Simulation summary

compound; space group; case; theory; result
NiAg2Cu2Al5; Cm, No. 8; (010) surface plane, 4.1 Å thin film; DFT-PBEsol; γ_surf 1.36 J/m2
1T-TiSe2; -; atomically thin sheet, N = 4 layers; PBE+D3(BJ); "mean distance to the closest neighbouring atom 2.542 angstrom; height difference Δz between the highest and lowest atoms 20.86 angstrom; average layer spacing d_avg 5.909 angstrom"